Q: What does r2SCAN give for a Cl-on-O substitution paired with a Cl-on-O substitution in α-Al₂O₃ (net charge +2 e)?
A: The Al Bader charge (one atom, 3.3 Å from the defect center) is 2.49 e, the mean Bader charge on 2 O atoms at 3.5 Å from the defect centre is -1.69 e, the O Bader charge (one atom, 3.7 Å from the defect center) is -1.69 e, the Al Bader charge (one atom, 3.7 Å from the defect center) is 2.49 e, the O Bader charge (one atom, 4.0 Å from the defect center) is -1.67 e and the Al Bader charge (one atom, 4.3 Å from the defect center) is 2.50 e.